Calculated properties

[DFT (r2SCAN)] low-density amorphous InGaZnO4 (4.75 g/cm³), O atom (bonded to 2 In, 1 Ga and 1 Zn at 1.90 to 2.22 Å), defect-free, melt-quenched sample 5 (remark: such values missed their lab check; a learned potential made the glass): quadrupole coupling C_Q of ¹⁷O = -1.80 MHz, field-gradient asymmetry η = 0.74
[rev-vdW-DF2] reaction Ru(EtCp)(dmpd)* → Ru(cyclo[C(CHCH3)CHCHCHCH])(dmpd)* + H* on Ru(0001) precovered with 1.3 (EtCp) per nm², 1.59 nm² cell, dmpd: 2,4-dimethylpentadienyl (remark: this method missed its lab check on clean surfaces' barriers; any barrier to entering the layer is left out): energy of the transition state relative to the gas-phase reactant = -0.74 eV
[scalar-relativistic r2SCAN] an isolated pair of neutral F and Cu atoms, lowest electronic state found, head-on collision, by centre-of-mass energy (remark: not checked against measurements): distance of closest approach (at 1000 eV) = 0.3985 Å, distance of closest approach (at 3000 eV) = 0.2561 Å
[LC-ωPBE-D3(BJ)/SMD//B3LYP-D4] Si(NH2)2F-NHSiH3 + NH4⁺/HF2⁻ reaction in water (Si–N cleavage, silicon nitride cluster model), 3 more waters included explicitly, 1 mol dm⁻³ etchant with its components already associated, proceeds associatively (remark: this method missed its lab check): Gibbs energy of the third intermediate relative to the separated reactants (adduct, 25 °C) = -69.1 kJ/mol, Gibbs energy of the fourth transition state relative to the separated reactants (H transfer, 25 °C) = -21.2 kJ/mol, Gibbs energy of the fourth intermediate relative to the separated reactants (adduct, 25 °C) = -25.2 kJ/mol, Gibbs energy of the fifth transition state relative to the separated reactants (H transfer, 25 °C) = -20.1 kJ/mol, Gibbs energy of the fifth intermediate relative to the separated reactants (adduct, 25 °C) = -37.4 kJ/mol, Gibbs energy of the sixth transition state relative to the separated reactants (Si-N breaks, 25 °C) = -7.7 kJ/mol
[r2SCAN ΔSCF on r2SCAN+rVV10 geometries] CH3-terminated α-cristobalite SiO2(101) (4.9 Si-CH3/nm²), Sn atom (in C4H12N2Sn, which has no bond to the surface; bonded to 2 N) of reacted Sn(NMe2)4 (split into C7H21N3Sn (with CH3 from the slab, with no bond to the surface) and C2H6N (on Si)), coverage = 0.61/nm2 (remark: not checked against measurements; other products may be lower): core-level Sn 3d5/2 binding-energy shift (relative to Sn bonded to 4 N in gaseous Sn(NMe2)4) = -1.33 eV, initial-state part of the Sn 3d5/2 shift (relative to Sn bonded to 4 N in gaseous Sn(NMe2)4) = -0.73 eV, final-state (screening) part of the Sn 3d5/2 shift (relative to Sn bonded to 4 N in gaseous Sn(NMe2)4) = -0.60 eV
[ωB97M-V/SMD//B3LYP-D4] HF-induced Si–H bond breaking in the silicon model cluster Si(SiH3)(OH)2–H in water, explicit solvation by 3 further H2O, 1 mol dm⁻³ etchant, by an associative mechanism (remark: this method missed its lab check): electronic energy of the reactant complex relative to the separated reactants = -37.2 kJ/mol, electronic energy of the first transition state relative to the separated reactants (Si-F forms and H transfer) = -6.0 kJ/mol, electronic energy of the intermediate relative to the separated reactants (adduct) = -18.4 kJ/mol, electronic energy of the second transition state relative to the separated reactants (Si-H breaks and H transfer) = 8.5 kJ/mol, electronic energy of the product complex relative to the separated reactants = -120.8 kJ/mol
[r2SCAN+rVV10] 1T-TiS2 monolayer, free-standing, with adjacent upper-face and lower-face S vacancies at minimum separation and one Ta atom, transition-state structure for through-plane migration across the sheet: distance from the sheet's mid-plane = 0.19 Å, Bader charge of Ta = 1.16 e, Hirshfeld moment of Ta = 1.27 μB, net spin moment = 5 μB, shortest Ta-S distance = 2.42 Å, shortest Ta-Ti distance = 2.74 Å
[DFT (r2SCAN)] m-hafnia, Ti(i) center, total spin moment of 1 μB in the -1 charge state and 0 μB in the -2 charge state (remark: one charge would lose its carrier to a band; such energies were too low in their lab check): vertical photoionization energy (electron release from charge -2) = 0.54 eV
[HSE06 ΔSCF on r2SCAN+rVV10 geometries] dimerized (100) face of Si0.5Ge0.5, each dimer carrying OH on its silicon atom and H on its germanium atom, with the OH groups zigzagging from side to side along the row, surface Si atom (bonded to O, 2 Si and Ge; 1.6 Å below the surface's top heavy atom) (remark: one random arrangement of the alloy): core-level Si 2p3/2 binding energy (from the vacuum level, calibrated to one measured line) = 104.60 eV, core-level Si 2p3/2 binding-energy shift (relative to the substrate's own line) = 0.87 eV
[HSE06 (relaxed in HSE06)] F on O's site in amorphous In2O3, at an O site originally bonded to In at 2.12 Å, In at 2.15 Å, In at 2.17 Å, In at 2.47 Å (remark: a learned potential made the glass; not checked against measurements; one site in one model): reaction energy of filling the O vacancy (negative if favourable) (from ½F2, charge 0 when empty and +1 when filled, Fermi level at the conduction band minimum) = -4.65 eV, reaction energy of filling the O vacancy (negative if favourable) (from ½F2, charge +2 when empty and +1 when filled, Fermi level at the conduction band minimum) = -3.92 eV
[B2GP-PLYP-D3(BJ)//ωB97X-D3(BJ)] gas-phase ion-pair formation e⁻ + BBr3(PMe3) → BBr2(PMe3)⁺ + Br⁻ + e⁻ (remark: not checked against measurements): thermochemical threshold energy at 0 K = 6.10 eV
[DD-PBE0 + transition-state theory with r2SCAN prefactors] oxygen vacancy in amorphous gallium–zinc oxide (Ga:Zn atomic ratio 1:5), 150-atom supercell, sample 4 (remark: a learned potential made the glass; not checked against measurements): log10 of the defect's diffusivity in cm²/s (charge +2, at 100 °C) = -20.9, log10 of the defect's diffusivity in cm²/s (charge +2, at 200 °C) = -16.6, log10 of the defect's diffusivity in cm²/s (charge +2, at 300 °C) = -13.8, log10 of the defect's diffusivity in cm²/s (charge +2, at 400 °C) = -11.9
[ωB97M-V//ωB97X-D3(BJ)] gas-phase dissociation AlMeEt⁻ → AlEt + CH3⁻ (remark: not checked against measurements): dissociation energy at 0 K = 2.74 eV
[hybrid DFT (HSE06)] wurtzite Al0.83Sc0.17N with O on 6.25% of the anion sites and compensating vacancies on 2.08% of the cation sites, stress-free, one quasi-random Al39Sc8N45O3 cell, single domain (remark: the same calculation in r2SCAN+rVV10 missed its lab check): piezoelectric constant d33 = 12.9 pm/V, piezoelectric constant d31 = -4.6 pm/V, piezoelectric constant d15 = -2.5 pm/V, piezoelectric constant d33,f of a clamped film (along c) = 8.62 pm/V
[hybrid DFT (HSE06)] near-interface oxygen vacancy in a-HfO2/a-InGa3Zn2O8, site with 3 Hf and 1 Zn neighbors in amorphous HfO2, 2.0 Å away from interface 1, electron chemical potential at the a-InGa3Zn2O8 VBM, with respect to O2 molecules (remark: one site in one model; not checked against measurements): formation energy (charge 0) = 5.64 eV
[r2SCAN molecular dynamics] rearranged form of amorphous Si3N4 with NH2 and NH, one impact of a neutral 15 eV Ar atom, incident along the normal, on a line that passes 1.12 Å from N 4.2 Å below the top and 0.41 Å from Si 5.2 Å below the top, slab at 0 K, depths below the host's highest atom, negative above it (remark: one trajectory, not a mean; a learned potential made the glass): distance from the projectile to its nearest atom (at 1.3 fs) = 3.00 Å, distance from the projectile to its nearest atom (at 8.8 fs) = 2.59 Å, distance from the projectile to its nearest atom (at 16.3 fs) = 2.33 Å, distance from the projectile to its nearest atom (at 23.8 fs) = 2.29 Å, distance from the projectile to its nearest atom (at 31.3 fs) = 2.42 Å, distance from the projectile to its nearest atom (at 38.8 fs) = 2.37 Å
[HSE06 on r2SCAN+rVV10 geometries] Pca2₁ HfO2 with an uncompensated oxygen-vacancy concentration of 3.12% of the O sublattice, (111) film at -2% biaxial strain, Hf32O62 cell, lowest unconstrained path found for polarization reversal in 32 formula units (remark: not checked against measurements; a path that begins at a vacancy wasn't tried): switching barrier = 27.5 meV per formula unit
[r2SCAN on r2SCAN+rVV10 geometries] bare Rh(111) surface, surface Rh atom (bonded to 9 Rh, and to P and Cl of the adsorbate; 0.2 Å above the adsorbate-free surface's top heavy atom) beside reacted PCl3 (split into P (on Rh) and 3 × Cl (on Rh)), coverage = 1.01/nm2 (remark: other products may be lower): Bader charge of Rh (ground state) = 0.03 e, Bader charge of Rh (with the core hole, counting its charge) = -0.08 e
[r2SCAN ΔSCF on r2SCAN+rVV10 geometries] hydroxylated hexagonal La2O3(0001), with 10.0 OH per nm², O atom (in CH3O3S; bonded to S, and to La of the surface; accepting an H bond from O) of the adsorbed product of the step OH* + MeSO3H → O3SMe* + H2O, coverage 0.83 per nm² (remark: its lab check passed, but had no case like this; one of several forms of this termination; the surface is metastable, as it has a lower form; the substrate's O line converged slowly; the product may have lower forms; a little less sure, as it converged slowly): core-level O 1s binding-energy shift (relative to the substrate's own line) = 4.05 eV, final-state (screening) part of the O 1s shift (relative to the substrate's own line) = 1.62 eV
[CCSD(T) with measured sublimation enthalpies] the reaction MoO2Br2(g) + 2 H2(g) + 2/3 NH3(g) → Mo(s) + 1/3 N2(g) + 2 HBr(g) + 2 H2O(g): reaction enthalpy at 298 K = -0.18 eV
[ωB97X-D3(BJ)] the reactant complex of the gas-phase ligand exchange MoO2F2 + AlH(CH3)2 → MoH(O)2F + Al(CH3)2F, singlet: entropy at 298 K and 1 bar relative to the separated reactants = -171.7 J/(mol K), Mo-Al distance (additional bond between the two reactants) = 2.82 Å, Mo-Al Mayer bond order (additional bond between the two reactants) = 0.22, O-Al distance (additional bond between the two reactants) = 1.83 Å, O-Al Mayer bond order (additional bond between the two reactants) = 0.68, total Hirshfeld charge on the first reactant's atoms = -0.10 e
[ωB97M-V with measured sublimation enthalpies and rev-vdW-DF2's formation energy of the solid] the reaction Pt(PF3)4(g) + SiH3N(CH3)2(g) → PtSi(s) + HN(CH3)2(g) + 4 PF3(g) + H2(g) (remark: this method missed its lab check): reaction enthalpy at 298 K = 0.28 eV
[r2SCAN with HSE06 band edges] tetragonal germania, F(O) center, chemical potentials referenced to the elemental phases (remark: not checked against measurements): formation energy with Fermi level in mid gap = -0.92 eV, most stable charge with Fermi level in mid gap = 1 e
[r2SCAN + harmonic transition-state theory] Ru2Al3 (I4/mmm), N migration by the interstitial mechanism, in the fastest direction, within the (001) plane, under 1 bar each of NH3 and H2, as if the solution stayed dilute and no compound formed (remark: not checked against measurements; reaching this path from the most stable site may cost more): log10 of the permeability in atoms/(m s) (100 °C) = -9.5, log10 of the permeability in atoms/(m s) (400 °C) = 5.2, log10 of the permeability in atoms/(m s) (800 °C) = 12.2
[DFT (r2SCAN)] N on O's site in amorphous In-Zn oxide (In:Zn = 2:1), at an O site originally bonded to Zn at 1.98 Å, In at 2.12 Å, In at 2.12 Å, In at 2.59 Å (remark: a learned potential made the glass; not checked against measurements, and a related check on crystals missed; one site in one model; in a larger cell the conduction band may take its electrons): transition level above valence band (+1/-1) = 0.51 eV
[LC-ωPBE-D3(BJ)/SMD//B3LYP-D4] rupture of the Si–N linkage upon HF2⁻ attack on SiH(OH)2–NHSiH3 (a molecular model of silicon nitride) in aqueous media, 3 additional explicit water molecules, 1 M etchant, associative pathway, not the lowest path found (remark: this method missed its lab check; ωB97M-V's Si-N barriers are far below those from measured etch rates): Gibbs energy barrier at 25 °C (largest rise from the reactants or any minimum reached first) = 66.3 kJ/mol
[PBEsol (partly with r2SCAN force constants) + T-matrix] diamond (carbon), Cl(C) center, charge state -1, 2 unpaired electrons (remark: not checked against measurements; leaves out scattering by the defect's spin or reorientation; from a small supercell, whose images affect the defect strongly; the force constants are rough): resonant phonon-scattering frequency = 7.5 THz
[rev-vdW-DF2] GaS monolayer on a polar CuInP2S6 monolayer, √3×√3 on 1×1 cells, rotated by 30°, the polar layer strained to fit, as the polar layer's dipole switches from away from GaS to toward it (remark: not checked against measurements): change in energy = -1.51 meV/Å², change in the electrostatic potential step (vacuum above minus below) = 0.903 V, change in the mean electrostatic potential at GaS's atoms relative to the polar layer's = 0.491 V
[a collision-limit estimate on ωB97M(2)//PBE0-D3(BJ)] gas-phase reaction HfMe2 → HfMe + Me (remark: not checked against measurements; spin-orbit coupling is treated only roughly): log10 of an upper bound on the high-pressure rate constant in s⁻¹ (200 °C) = -16.7, log10 of an upper bound on the high-pressure rate constant in s⁻¹ (300 °C) = -10.8, log10 of an upper bound on the high-pressure rate constant in s⁻¹ (400 °C) = -6.7
[ωB97M(2)//PBE0-D3(BJ)] gas-phase reaction SnMe3(NH2) → SnMe3 + NH2 (remark: not checked against measurements): bond dissociation enthalpy at 298 K = 330.4 kJ/mol
[detailed balance with unit sticking on optB88-vdW//rev-vdW-DF2] Mo((CH3)3CN)2(N(CH3)2)2 adsorbed on Si-terminated tetragonal MoSi2(112) (remark: the same calculation in rev-vdW-DF2 missed its lab check on binding energies): log10 of the desorption rate constant in s⁻¹ (200 °C) = -10.4, log10 of the desorption rate constant in s⁻¹ (300 °C) = -4.6, log10 of the desorption rate constant in s⁻¹ (400 °C) = -0.5
[r2SCAN+rVV10//rev-vdW-DF2] Al(Me-amd) adsorbed on Al-terminated θ-CuAl2(001), Me-amd: N,N'-dimethylacetamidinate (remark: the same calculation in rev-vdW-DF2 missed its lab check): formation energy (against Al(s), CH4(g), NH3(g) and H2(g)) = 3.33 eV